DFT results

LC-ωPBE-D3(BJ)/SMD//B3LYP-D4 run on NH2O⁻-induced splitting of the B–O bond in the borosilicate glass model B(OH)2-OSi(OH)3 under aqueous conditions, extra explicit waters: 3, etchant: 1 M, mechanism: associative (remark: this method missed its lab check) finished: ΔG(separated reactants → reactant complex) at 25 °C = -37.9 kJ/mol, activation free energy from the separated reactants to the first transition state (B–O bond formation) at 25 °C = -3.7 kJ/mol, Gibbs free energy of the intermediate (adduct) relative to the separated reactants at 25 °C = -44.3 kJ/mol, Gibbs energy at 25 °C of the second transition state, where the boron–oxygen bond breaks, referenced to infinitely separated reactants = 6.6 kJ/mol, Gibbs energy ΔG of the post-reactive complex relative to the reactants at infinite separation (25 °C) = -2.7 kJ/mol
PBEsol on r2SCAN geometries run on W(110)/m-HfO2(010)/W(110) stack with 5.6 extra O atoms per nm², model's only O atom bonded to two W and one Hf in the monoclinic HfO2(010) in a stack (remark: atoms' shifts narrowly missed their lab check; one small model of the interface; the shift's zero is unsure by a few tenths of an eV) finished: initial-state O 1s binding-energy shift (relative to the mean line 3 to 5.5 Å from the metal in the monoclinic HfO2(010)) = 0.60 eV
PBEsol on HSE06 geometries run on zinc-blende InP (space group F-43m), interstitial P, charge 0, spin 1/2, about Cs symmetry, nucleus: P with 4 In at 2.52 to 2.56 Å, 4.16 Å from the atom with the most spin, mean of 2 alike (remark: the isotropic part lacks core polarization; in a test radical the isotropic part was over 25% off the all-electron value) finished: A_iso(³¹P) = 30.7 MHz, b(³¹P) (A∥ = a + 2b) = 3.96 MHz
PBEsol + Landauer transport run on CSL Σ=3 asymmetric tilt boundary in fcc Ag, with (11-1) of one grain facing (-1-15) of the other and a common [1-10] tilt axis (remark: the same calculation in r2SCAN missed its lab check; a lower structure may exist; may depend on the cell's size; the boundary is a wide layer) finished: area-normalized resistance = 0.162 fΩ m², R̄ = 12.2 %, area-normalized Landauer conductance = 0.7578 ×10¹⁵ S/m²
r2SCAN+rVV10//rev-vdW-DF2 run on SiOC(CH3)(CHC(CH3)(O))* → acac* + Si* on the Ir(111) surface, acac: acetylacetonate (remark: the same calculation in rev-vdW-DF2 missed its lab check) finished: barrier height from the adsorbed reactant to the transition state = 0.79 eV
HSE06+rVV10 on r2SCAN+rVV10 geometries run on single W atom on free-standing monolayer 1H-WSe2 with one Se of the top layer substituted by O (remark: not checked against measurements; the top is a crossing of two electronic states; a trap on the path costs more to leave; from below, a trap on the path costs more to leave; assumes that the spin changes freely) finished: E_a for penetration of the sheet from above, from the landing site = 1.42 eV, permeation barrier through the sheet from the lower side, relative to the adsorption site where the atom lands = 0.16 eV
r2SCAN+rVV10 run on H:Si(001)-2×1, neutral Bi atom on Si's site, periodic cell with a 2.36 nm² cross section finished: Hirshfeld charge of the Bi atom (in the ninth atomic layer) = 0.14 e, Hirshfeld charge of the Bi atom (in the top atomic layer, without that site's H) = 0.12 e
transition-state theory on PBEsol with r2SCAN+rVV10's prefactor run on a single Co adatom on Cu(100) under 1.5% of biaxial tension (remark: not checked against measurements) finished: k_hop per path along the easiest direction (T = 25 °C) = 0.16 s⁻¹, k_hop per path along the easiest direction (T = 100 °C) = 80 s⁻¹, k_hop per path along the easiest direction (T = 250 °C) = 92000 s⁻¹, k_hop per path along the easiest direction (T = 400 °C) = 4.6e+06 s⁻¹
HSE06 run on wurtzite GaN (space group P63mc), W on Ga's site, net spin 0 μB at charge +3 and 1 μB at charge +2 finished: (3+/2+) level relative to the valence band maximum = 1.47 eV, (3+/2+) level's depth below the conduction band minimum = 1.75 eV
rev-vdW-DF2 run on trimolybdenum silicide (space group No. 223), (210) slab, outer planes as cut: Mo4Si/Mo/Si/Mo at depths of 0.0/0.5/1.1/1.6 Å (remark: not checked against measurements) finished: work function φ = 4.7 eV
RPBE on rev-vdW-DF2 geometries run on one Zn atom on free-standing pristine monolayer 1H-NbS2 (remark: not checked against measurements) finished: penetration barrier through the sheet from the landing site = 3.27 eV
RPBE//r2SCAN+rVV10 run on aluminum (110) surface, bare before adsorption, with 1.1 × 10¹⁴ Br atoms/cm² adsorbed, reaction Br(g) → Br(surface), lateral cell area of 0.90 nm² (remark: r2SCAN+rVV10 missed its lab check) finished: mean energy change of the reaction on going from zero to this coverage = -2.91 eV
HSE06 on r2SCAN geometries run on amorphous In-Ga-Zn oxide (In:Ga:Zn = 1:1:4), O atom (bonded to 1 In and 3 Zn; 3.04 Å from the defect) at an O vacancy (charge 0; the missing O was bonded to 4 Zn; nearest metals Zn at 1.7 Å, Zn at 1.8 Å, Zn at 2.0 Å, Zn at 2.1 Å and Zn at 2.8 Å) (remark: such values missed their lab check; a learned potential made the glass) finished: ¹⁷O quadrupolar coupling constant C_Q = -3.92 MHz
r2SCAN+rVV10 run on layered hexagonal GaN (constrained planar) with 50% of the cations replaced by Sc in complete columns along the c axis, Ga24Sc24N48 supercell, zero stress finished: average Bader charge of Ga = 1.65 e, average Bader charge of Sc = 1.90 e, average Bader charge of N = -1.78 e
HSE06-D3(BJ) on r2SCAN+rVV10 geometries run on one S atom on free-standing graphene with a six-atom hole (one ring) whose 6 rim atoms are replaced by O (remark: r2SCAN+rVV10 missed the one such barrier measured; assumes that the spin changes freely; partly strain, at r2SCAN+rVV10's lattice constant) finished: penetration barrier through the sheet from the landing site = 1.90 eV
r2SCAN+rVV10 run on phosphosilicate glass (PSG) with P:Si = 1:8 (Si32P4O74 model), reaction P-O + HCl → P-Cl + H-O of one molecule with one P-O bond, at one 1.58 Å bond picked for a low transition state, with the attacked P bonded to 4 O, and the leaving O to 1 P and 1 Si at an angle of 137° to the bond, with the molecule beside it, before it reacts (remark: the glass is a bond-switching model) finished: P(attacked)–O(leaving) distance = 1.56 Å, r(P_attacked–Cl_molecule) = 3.28 Å, separation of the migrating hydrogen from the molecule-derived chlorine = 1.35 Å, d(O_leaving–H_transferred) = 3.80 Å
RPBE on r2SCAN geometries run on RhAl (space group Pm-3m), Ru on Rh's site at the antiphase boundary on (110), with a shift of 1/2[1-11], after sliding sideways from the ideal structure (remark: not checked against measurements) finished: ΔE_seg (site adjacent to the fault plane, nearest position, negative = segregation favored) = 0.594 eV, segregation energy at the lowest-energy site near the fault (negative = bound) = 0.137 eV
r2SCAN+rVV10 run on a shorted capacitor of wurtzite ZnO (0001) between Pt(111) electrodes, 8 cation planes thick, fcc Pt strained to fit the film, abrupt single-domain model, planes counted from the interface that the polarization points away from (remark: not checked against measurements) finished: avg. cation Bader charge, cation plane no. 7 = 1.27 e, avg. cation Bader charge, cation plane no. 8 = 1.14 e
GGA-PBEsol run on polar orthorhombic (space group No. 29) HfO2 co-substituted with Al (3.12% of cation sites) and Sc (3.12% of cation sites) plus compensating O-site vacancies (1.56% of O sites), zero external stress, one special quasi-random Hf30AlScO63 cell, domain-wall-free switching with interchange of the spacer and polar layers (remark: not checked against measurements; another path to the same state is lower) finished: polarisation switching barrier = 84.8 meV per formula unit
RPBE//rev-vdW-DF2 run on the reaction RuO(OH)* → RuO2* + H* on Ru(10-11) finished: barrier height from the adsorbed reactant to the transition state = 1.01 eV
HSE06 ΔSCF on r2SCAN+rVV10 geometries run on clean surface of InGaZnO4 in the amorphous phase, Cl atom (bonded to Ti, and to Zn of the surface) of intact adsorbed TiCl4, adsorbed at an areal density of 0.86/nm² (remark: its lab check passed, but had no case like this; one small patch, and a learned potential made the glass) finished: BE(Cl 2p3/2) relative to E_vac of the surface prior to adsorption (single-line experimental calibration) = 204.79 eV
PBEsol ΔSCF on r2SCAN+rVV10 geometries run on (101) surface of α-cristobalite SiO2 with a single-silanol density of 4.9 nm⁻², N atom (in C7H13HfN2; bonded to 2 H and Hf; accepting an H bond from O) of the adsorbed product of the step O-Hf(C5H5)(NMe2)2* + NH3 → O-Hf(C5H5)(NH2)(NMe2)* + HNMe2 (earlier: HfCp(NMe2)3 binds at O-H and loses NMe2 as HNMe2), adsorbed at an areal density of 0.61/nm² (remark: not checked against measurements; the product may have lower forms) finished: nitrogen 1s core-electron binding energy shift (ΔCEBE) from N bonded to 3 H in gaseous NH3 = -1.67 eV
binary-encounter-Bethe (BEB) theory on Hartree-Fock orbitals with an ωB97M-V threshold run on gaseous NbH5, name: niobium pentahydride (remark: not checked against measurements; Hartree-Fock's electronic state may differ from DFT's) finished: total cross section for ionization by electron impact at 12 eV = 0.196 Å², total cross section for ionization by electron impact at 15 eV = 1.48 Å², total cross section for ionization by electron impact at 20 eV = 3.60 Å², total cross section for ionization by electron impact at 30 eV = 5.96 Å², total cross section for ionization by electron impact at 50 eV = 7.32 Å², total cross section for ionization by electron impact at 70 eV = 7.43 Å²
PBEsol on r2SCAN+rVV10 geometries run on C in place of N at the 180° domain wall on (10-10) in wurtzite AlN, the zigzag inversion boundary IDB*, at +2% biaxial strain across the polar axis, charge -1, one defect per 93 Å² of wall, wall moving held flat (remark: not checked against measurements) finished: activation energy for motion of an equal area of pristine domain wall = 2.288 eV
TASK run on O vacancy decorated with 2 H atoms near the amorphous HfO2/amorphous InGaZn4O7 interface, 0.2 Å from interface 1 on the amorphous HfO2 side (remark: one site in one model; a metastable level in HSE06; the same calculation in HSE06 missed its lab check) finished: thermodynamic charge-state transition energy (+1/0) measured from the valence band top of amorphous InGaZn4O7 = 0.40 eV
r2SCAN+rVV10 run on clean (110) surface of molybdenum, reaction [C5H7O2]* + Mo(C6H6)2 → [C5H7O2]Mo(C6H6)* + C6H6 at a full inhibitor layer of acetylacetone (enol) (bound by Hacac → C5H7O2* + ½ H2; 3.3 per nm²), lateral cell area: 1.54 nm² (remark: not checked against measurements; a structure isn't fully relaxed; from a constrained structure, not a true saddle; the true top may be higher) finished: saddle-point energy relative to the isolated reactants = 1.08 eV
PBE0-D3(BJ)/SMD//B3LYP-D4 run on the aqueous cleavage of the Si-Si bond of Si(SiH3)(CH3)(OH)-SiH3 (a cluster model of silicon with carbon) by water, 3 further explicit waters, in pure water, direct path with no adduct (remark: this method missed its lab check; the change with temperature is unreliable) finished: log10 k (Eyring, per bond, k in s⁻¹, 80 °C, pure water) = -4.2, log10 k (Eyring, per bond, k in s⁻¹, 160 °C, pure water) = -2.6
GGA-PBEsol run on coincidence interface of tetragonal MoSi2(110) with N-terminated WC-type TaN(0001), coincidence-site match of 4:9 surface cells, θ = 0.1°, TaN strain 2.8%, 2.5% (remark: not checked against measurements; an idealized interface) finished: W_sep, cleavage plane in MoSi2 behind its interfacial layer = 4.35 J/m^2
transition-state theory on rev-vdW-DF2//r2SCAN+rVV10 run on clean GaAs(110), reaction PH3(g) → PH2* + H* (dissociative adsorption; PH2 goes to the Ga atom and H to the As atom) at two bonded surface atoms (bare Ga and bare As), 1.35 nm² cell (remark: r2SCAN+rVV10 missed its lab check on barriers) finished: log₁₀ of the rate of crossing the barrier from the gas, per free site, in s⁻¹, at p = 1 Torr and T = 400 °C = -2.8, log₁₀ of the rate of crossing the barrier from the gas, per free site, in s⁻¹, at p = 1 Torr and T = 550 °C = -1.8, log₁₀ of the rate of crossing the barrier from the gas, per free site, in s⁻¹, at p = 1 Torr and T = 700 °C = -1.1, common logarithm of the rate constant in s⁻¹ for the adsorbed reactant to cross the barrier at 400 °C = 3.0, common logarithm of the rate constant in s⁻¹ for the adsorbed reactant to cross the barrier at 550 °C = 4.7, common logarithm of the rate constant in s⁻¹ for the adsorbed reactant to cross the barrier at 700 °C = 5.9
PBEsol on r2SCAN geometries run on W(001)/o-Hf0.5Zr0.5O2/W(001) capacitor, mean line of the regular Zr atoms 3 to 5.5 Å from the metal in the orthorhombic Hf0.5Zr0.5O2 in a stack (remark: one small model of the interface) finished: σ(ΔE_B) over atoms for Zr 3d (initial state) = 0.31 eV
BEEF-vdW on rescaled rev-vdW-DF2 geometries run on B in place of one N atom 2.4 Å below the N-terminated ε-TaN(10-11) surface (remark: the same calculation in rev-vdW-DF2 missed its lab check on pure metals) finished: substitution energy (B taken from gaseous BH3 minus 3/2 H2, N returned to gaseous NH3 minus 3/2 H2) = 0.43 eV, segregation energy relative to the equivalent site 4.8 Å below the surface (negative if this site is favored) = -0.39 eV
rev-vdW-DF2 run on the reaction Co(tmeda)* → Co(CH3N(CH2)CH2CH2N(CH3)CH3)* + H* on Si-terminated CoSi2(111), tmeda: tetramethylethylenediamine (remark: this method puts whole depositions too far uphill) finished: reaction energy E_rxn, non-interacting separate adsorbates = 0.10 eV